Calculated properties

compound & functional & remark & energy of formation [eV atom⁻¹] \\
\hline
glassy La22.3Si17.5O44N16.3 & r2SCAN & a learned potential made the glass & -2.841 \\
amorphous Si71Sr29 oxide & r2SCAN & a learned potential made the glass & -3.044 \\
amorphous As59S41 & r2SCAN+D3 & a learned potential made the glass & 0.000 \\
glassy Si20.4Mg12.7Al5.4O61.5 & r2SCAN & a learned potential made the glass & -2.933 \\
amorphous Si77Al23 oxynitride with 8% N & r2SCAN & a learned potential made the glass & -2.743 \\
glassy Si23Ta9.5Al4O38.7N24.7 & r2SCAN & a learned potential made the glass & -2.099 \\
glassy Sr20.5Si18.4Y3.8O45.8N11.5 & r2SCAN & a learned potential made the glass & -2.809 \\
amorphous Si59Ta28Al13 oxynitride with 24% N & r2SCAN & a learned potential made the glass & -2.405 \\
glassy Si26.1Y7.3La5O43.8N17.9 & r2SCAN & a learned potential made the glass & -2.605 \\
glassy silicon-arsenic-tellurium-selenium (17 at.% Si, 33 at.% As, 23.5 at.% Te and 26.5 at.% Se) & r2SCAN+D3 & a learned potential made the glass & -0.063 \\
glassy Al18.9Si11La7.9O62.2 & r2SCAN & a learned potential made the glass & -3.208 \\
glassy arsenic-tellurium-selenium (54 at.% As, 12 at.% Te and 34 at.% Se) & r2SCAN+D3 & a learned potential made the glass & 0.037 \\
glassy germanium-silicon-tellurium (8 at.% Ge, 20 at.% Si and 72 at.% Te) & r2SCAN+D3 & a learned potential made the glass & 0.040 \\
amorphous Ge34Si14S40.6Se11.4 & r2SCAN+D3 & a learned potential made the glass & -0.293 \\
amorphous Si63Ta37 oxynitride with 12% N & r2SCAN & a learned potential made the glass & -2.652 \\
glassy Si23La12.4O64.6 & r2SCAN & a learned potential made the glass & -3.210 \\
a-Si–Ti–O (30.7 at.% Si, 2.7 at.% Ti and 66.7 at.% O) & r2SCAN & a learned potential made the glass & -2.922 \\
glassy La20.2Si14.1Al3.8O56.9N4.9 & r2SCAN & a learned potential made the glass & -3.234 \\
glassy Si21.7Mg12.2Sc4.2O61.9 & r2SCAN & a learned potential made the glass & -3.003 \\
glassy germanium-arsenic-tellurium (28 at.% Ge, 24 at.% As and 48 at.% Te) & r2SCAN+D3 & a learned potential made the glass & 0.077 \\
glassy germanium-silicon-sulfur (21 at.% Ge, 12 at.% Si and 67 at.% S) & r2SCAN+D3 & a learned potential made the glass & -0.395 \\
a-Si–Ti–O (30.3 at.% Si, 3 at.% Ti and 66.7 at.% O) & r2SCAN & a learned potential made the glass & -2.926 \\
amorphous Si65Sr18Mg17 oxynitride with 10% N & r2SCAN & a learned potential made the glass & -2.798 \\
glassy germanium-silicon-selenium-sulfur (31 at.% Ge, 20 at.% Si, 8.8 at.% Se and 40.2 at.% S) & r2SCAN+D3 & a learned potential made the glass & -0.280 \\